| Formula | Space group | Theory | Elastic constant C44 [GPa] | Poisson's ratio (Hill average) | Longitudinal speed of sound in a polycrystal [km/s] | Transverse speed of sound in a polycrystal [km/s] | Elastic Debye temperature [K] |
|---|---|---|---|---|---|---|---|
| Au2Ni | I4/mmm | EAM (force field) | 59.35 | 0.391 | 3.487 | 1.478 | 201.4 |